Q: What does ωB97M-V//r2SCAN+rVV10 with a CCSD(T) cluster correction give for the etch step (*O)3Si(OH) + HF(g) + HF(g) → (*O)3SiF + HF(g) + H2O(g) (HF replacing OH, with a second HF as the proton's relay) on α-cristobalite SiO2(101) with 4.9 single Si-OH groups per nm² (1.63 nm² cell) (remark: not checked against measurements)?
A: The co-adsorption energy of both molecules before reaction (negative if bound) is -0.96 eV, the reaction energy (from the separated reactants to the separated products) is -0.33 eV, the reaction energy (from the separated reactants to the adsorbed products, before desorption) is -1.53 eV and the desorption energy of both gaseous products is 1.20 eV.